PBEsol ΔSCF on r²SCAN+rVV10 geometries gives a surface Al atom (bonded to 3 O, and to O of the adsorbate; 0.3 Å above the adsorbate-free surface's top heavy atom) beside intact adsorbed iPrOH on pristine (0001) facet of α-phase Al2O3 (θ = 0.73 nm⁻²) a XPS chemical shift of Al 2p3/2 from the substrate component of -0.01 eV.